At the r2SCAN-D4//PBE0-D3(BJ) level, the gas-phase reaction Ti(CH3)2Cp2 → Ti(CH2)Cp2 + CH4 (remark: not checked against measurements) shows a heat of reaction, ΔH, at 298 K of 89.5 kJ/mol.
According to r2SCAN+rVV10//PBE0-D3(BJ), the gas-phase reaction Al(Me-amd)(C2H5)2 → Al(C2H5)2 + Me-amd (Me-amd: N,N'-dimethylacetamidinate) (remark: not checked against measurements) has a heat of reaction, ΔH, at 298 K of 478.6 kJ/mol.
According to r2SCAN-D4//PBE0-D3(BJ), the gas-phase reaction NbCl3 → NbCl2 + Cl (remark: not checked against measurements) has a heat of reaction, ΔH, at 298 K of 426.9 kJ/mol.
According to r2SCAN-D4//PBE0-D3(BJ), the gas-phase reaction AlH2(iBu) → AlH3 + Me2C=CH2 (remark: not checked against measurements) has a ΔrH(298 K) of 104.8 kJ/mol.
According to ωB97M-V//PBE0-D3(BJ), the gas-phase reaction WHBr4 → WBr3 + HBr (remark: not checked against measurements) has a ΔrH(298 K) of 121.4 kJ/mol, a Gibbs free energy of reaction at 298 K and 1 bar of 77 kJ/mol, a Gibbs free energy of reaction at 500 K and 1 bar of 46 kJ/mol and a Gibbs free energy of reaction at 700 K and 1 bar of 15 kJ/mol.
At the PW6B95-D3(BJ)//ωB97X-D3(BJ) level, the gas-phase reaction SiCl3(CH2CH2CH3) + B(OH)(OSiH3)2 → SiCl2(CH2CH2CH3)(OB(OSiH3)2) + HCl (second reactant: a molecular model of boron's hydroxyl; surface modeled: silica) (remark: not checked against measurements) shows a reaction enthalpy ΔHr (298 K) of -17.8 kJ/mol.
At the PBE0-D3(BJ) level, the gas-phase reaction Al(CH3)Br2 → AlBr2 + CH3 (remark: not checked against measurements) shows a heat of reaction, ΔH, at 298 K of 329.2 kJ/mol and a ΔS_rxn (298 K, 1 bar) of 155 J/(mol K).
At the ωB97M(2)//PBE0-D3(BJ) level, the gas-phase reaction Rh(acac)(cod) + NH3 → Rh(NH2)(cod) + Hacac (acac: acetylacetonato, cod: 1,5-cyclooctadiene) (remark: not checked against measurements) shows a ΔrH(298 K) of 189.9 kJ/mol.
According to r2SCAN+rVV10//PBE0-D3(BJ), the gas-phase reaction Si(CH3)3(N(CH3)2) → Si(CH3)(N(CH3)2) + C2H6 (remark: not checked against measurements) has a heat of reaction, ΔH, at 298 K of 214.0 kJ/mol.
According to PBE0-D3(BJ), the gas-phase reaction cyclo[CH(SiI3)CHCHCHCH] → cyclo[C(SiI2)CHCHCHCH] + HI (remark: not checked against measurements) has a heat of reaction, ΔH, at 298 K of 264.7 kJ/mol and a ΔS_rxn (298 K, 1 bar) of 157 J/(mol K).
At the ωB97M-V//ωB97X-D3(BJ) level, the formation of Ir(SiH2Cl)Cl2 from IrCl3 and SiH2 via gas-phase insertion (remark: this method missed its lab check on transition metals' reaction enthalpies; strong spin-orbit coupling is left out) shows a reaction enthalpy ΔHr (298 K) of -409.1 kJ/mol, a molar Gibbs energy change on reaction at 100 °C and a pressure of 1 bar of -353.0 kJ/mol, a molar Gibbs energy change on reaction at 200 °C and a pressure of 1 bar of -337.4 kJ/mol, a molar Gibbs energy change on reaction at 300 °C and a pressure of 1 bar of -321.7 kJ/mol and a molar Gibbs energy change on reaction at 400 °C and a pressure of 1 bar of -306.2 kJ/mol.
At the PW6B95-D3(BJ)//ωB97X-D3(BJ) level, the gas-phase ligand exchange WH2Cp2 + SiH2Cl2 → WHCp2Cl + SiH3Cl (remark: not checked against measurements) shows a reaction enthalpy ΔHr (298 K) of 24.2 kJ/mol.
At the r2SCAN-D4//ωB97X-D3(BJ) level, the gas-phase oxidative addition Rh(C2H4)2(acac) + HCl → RhH(C2H4)2(acac)Cl (acac: acetylacetonate) (remark: the same calculation in ωB97M-V missed its lab check on transition metals' reaction enthalpies) shows a reaction enthalpy ΔHr (298 K) of -13.9 kJ/mol.
At the PBE0-D3(BJ)//ωB97X-D3(BJ) level, the gas-phase reaction Mo(MeCp)(CO)(NO) + Si(OH)2(OSiH3)2 → MoH(OSi(OH)(OSiH3)2)(MeCp)(CO)(NO) (second reactant: a molecular model of a geminal silanol; surface modeled: silica) (remark: not checked against measurements) shows a reaction enthalpy ΔHr (298 K) of -122.2 kJ/mol.
According to CCSD(T)//PBE0-D3(BJ), the gas-phase reaction Nb(CH3)3Cl2 → Nb(CH3)3Cl + Cl (remark: not checked against measurements) has a heat of reaction, ΔH, at 298 K of 374.8 kJ/mol.
At the rev-vdW-DF2//PBE0-D3(BJ) level, the gas-phase reaction Al(N(CH3)2)2I → Al(N(CH3)2)I + N(CH3)2 (remark: not checked against measurements) shows a heat of reaction, ΔH, at 298 K of 344.1 kJ/mol.
According to r2SCAN-D4//PBE0-D3(BJ), the gas-phase reaction PH2(iPr) → PH3 + propene (remark: not checked against measurements) has a ΔrH(298 K) of 93.0 kJ/mol.
At the optB88-vdW//PBE0-D3(BJ) level, the gas-phase reaction RhH(PF3)4 → RhH(PF3)3 + PF3 (remark: not checked against measurements) shows a heat of reaction, ΔH, at 298 K of 111.2 kJ/mol.
According to ωB97M(2)//PBE0-D3(BJ), the gas-phase reaction ZnCl(NEt2) → ZnCl(NHEt) + C2H4 (remark: not checked against measurements) has a ΔrH(298 K) of 86.7 kJ/mol.
At the ωB97M-V//PBE0-D3(BJ) level, the gas-phase reaction Al(CH3CH(CH2)CH3)2Cl → Al(CH3CH(CH2)CH3)(CH3CHCH2)Cl + CH3 (remark: not checked against measurements) shows a heat of reaction, ΔH, at 298 K of 326.3 kJ/mol.
At the ωB97M(2)//PBE0-D3(BJ) level, the gas-phase reaction SiMe3(OEt) + NH3 → SiMe2(NH2)(OEt) + CH4 shows a ΔrH(298 K) of -67.4 kJ/mol.
At the PBE0-D3(BJ)//ωB97X-D3(BJ) level, the vapor-phase reaction between the acetylacetonato complex Rh(acac) and H2O yielding RhH(acac)(OH) (acac: acetylacetonate) (remark: the same calculation in ωB97M-V missed its lab check on transition metals' reaction enthalpies; a ground state's spin is unsure) shows a reaction enthalpy ΔHr (298 K) of -65.1 kJ/mol.
At the CCSD(T)//ωB97X-D3(BJ) level, the ligand redistribution MoF6(g) + AlH3(g) → MoHF5(g) + AlH2F(g) (remark: not checked against measurements) shows a reaction enthalpy ΔHr (298 K) of -81.4 kJ/mol.
At the ωB97M-V//ωB97X-D3(BJ) level, the gas-phase reaction MoCl4 + N2H4 → Mo(NH2NH)Cl3 + HCl (remark: this method missed its lab check on transition metals' reaction enthalpies) shows a reaction enthalpy ΔHr (298 K) of -15.6 kJ/mol, a molar Gibbs energy change on reaction at 100 °C and a pressure of 1 bar of -13.4 kJ/mol, a molar Gibbs energy change on reaction at 200 °C and a pressure of 1 bar of -13.3 kJ/mol, a molar Gibbs energy change on reaction at 300 °C and a pressure of 1 bar of -13.5 kJ/mol and a molar Gibbs energy change on reaction at 400 °C and a pressure of 1 bar of -14.0 kJ/mol.